{"formula": "LiZn2", "sg": "Cmcm", "xc": "r2SCAN meta-GGA", "mass density [g cm⁻³]": 5.55, "E_compound − E_competing phases [meV per atom]": -3, "cohesive energy [eV per atom]": 1.70, "density of states at the Fermi level [per eV per atom]": 0.20}
{"formula": "LiN2", "sg": "I4/mmm", "xc": "DFT (PBE)", "mass density [g cm⁻³]": 1.82, "E_compound − E_competing phases [meV per atom]": 122, "cohesive energy [eV per atom]": 4.10, "density of states at the Fermi level [per eV per atom]": 0.50}
{"formula": "Mo5Re3", "sg": "P-4m2", "xc": "r2SCAN meta-GGA", "mass density [g cm⁻³]": 13.98, "cohesive energy [eV per atom]": 6.34, "density of states at the Fermi level [per eV per atom]": 0.85}
{"formula": "Rh2TiGa", "sg": "Fm-3m", "xc": "r²SCANh", "mass density [g cm⁻³]": 9.64}
{"formula": "alpha-UO3", "sg": "P-3m1", "xc": "r2SCAN meta-GGA", "mass density [g cm⁻³]": 9.29, "E_compound − E_competing phases [meV per atom]": 66, "cohesive energy [eV per atom]": 6.67, "observed": "density = 7.3 g/cm³ (α, hexagonal)"}
{"formula": "Cs2HfF6", "sg": "Amm2", "xc": "r2SCAN meta-GGA", "mass density [g cm⁻³]": 5.35, "E_compound − E_competing phases [meV per atom]": 81, "cohesive energy [eV per atom]": 5.08}
{"formula": "NbMo2NiB3", "sg": "Cmcm", "xc": "r²SCAN+rVV10", "mass density [g cm⁻³]": 8.51, "E_compound − E_competing phases [meV per atom]": 0, "cohesive energy [eV per atom]": 6.70, "density of states at the Fermi level [per eV per atom]": 0.26}
{"formula": "RbNbMoO6", "sg": "Ima2", "xc": "r2SCAN meta-GGA", "mass density [g cm⁻³]": 4.36, "E_compound − E_competing phases [meV per atom]": 12, "cohesive energy [eV per atom]": 5.80}
{"formula": "Li4Mg2Al5H5", "sg": "R-3m", "xc": "r²SCAN+rVV10", "mass density [g cm⁻³]": 1.89, "E_compound − E_competing phases [meV per atom]": 86, "cohesive energy [eV per atom]": 2.71, "density of states at the Fermi level [per eV per atom]": 0.18}
{"formula": "ZrCr2H4", "sg": "I41/a", "xc": "r2SCAN meta-GGA", "mass density [g cm⁻³]": 5.46, "E_compound − E_competing phases [meV per atom]": 52, "cohesive energy [eV per atom]": 3.36, "density of states at the Fermi level [per eV per atom]": 0.26}
{"formula": "Th3P4-type Nd3Te4", "xc": "r²SCAN+rVV10", "mass density [g cm⁻³]": 7.30, "E_compound − E_competing phases [meV per atom]": 41, "density of states at the Fermi level [per eV per atom]": 0.67, "observed": "density = 7.41 g/cm³ (cubic, theoretical density)"}
{"formula": "LiNO3·H2O", "sg": "Imm2", "xc": "vdW-DF3-opt2", "mass density [g cm⁻³]": 1.93, "E_compound − E_competing phases [meV per atom]": 42}
{"formula": "Nb2TeI3", "sg": "C2/m", "xc": "r²SCAN+rVV10", "mass density [g cm⁻³]": 6.35, "cohesive energy [eV per atom]": 4.00}
{"formula": "Ba2NdGaO5", "sg": "P21", "xc": "r2SCAN meta-GGA", "mass density [g cm⁻³]": 6.07, "E_compound − E_competing phases [meV per atom]": 10}
{"formula": "LiHoCu2Cl6", "sg": "Pmn21", "xc": "r2SCAN meta-GGA", "mass density [g cm⁻³]": 3.61, "E_compound − E_competing phases [meV per atom]": 40}
{"formula": "K2Hg3Se", "sg": "P-62m", "xc": "r2SCAN meta-GGA", "mass density [g cm⁻³]": 7.09, "E_compound − E_competing phases [meV per atom]": 107, "cohesive energy [eV per atom]": 1.48}